First-principles data

Cs2KRbAgAuP2 (P1) / evGW0@r²SCAN / theoretical band gap 1.86 eV
ZnSe (R3m), (0001) biaxial strain, ε_∥ = +2%, ε_⊥ = 0 / HSE06 hybrid DFT / theoretical band gap 2.15 eV [expt.: unstrained ZnSe (cubic, F-43m): band gap = 2.8 eV]
CaSnCl4 (C2/m) / rVV10 / theoretical band gap 2.86 eV
KClF2 (P63/mmc) / GW (G₀W₀@PBE) / theoretical band gap 7.82 eV
YScIn2N4 (P4/mmm), (001) biaxial strain, ε_∥ = +3.6%, ε_⊥ = 0 / revM11 (remark: doubtful) / theoretical band gap 4.99 eV
Au2ZnSiTe4 (I-4) / evGW0@r²SCAN / theoretical band gap 0.62 eV
Ra2LuBiO6 (C2/m), on the lattice of Ra2LaBiO6 / DFT (PBEsol) / theoretical band gap 0.86 eV
Ti3Ni (Pm-3n) / DFT-LDA / theoretical band gap 0.00 eV